Simulation summary

rutile (TiO2), Tc-for-Ti substitution, charge -2, spin 3/2, about Cs symmetry, nucleus: Ti with 6 O at 2.00 to 2.03 Å, 3.58 Å from the atom with the most spin by DD-PBE0 on HSE06 geometries (remark: hardly checked against measurements for such a metal; this charge is never the stable one; the orbital term is left out, and may be large) → dipolar hyperfine constant T for ⁴⁷Ti (A∥ = a_iso + 2T) 3.52 MHz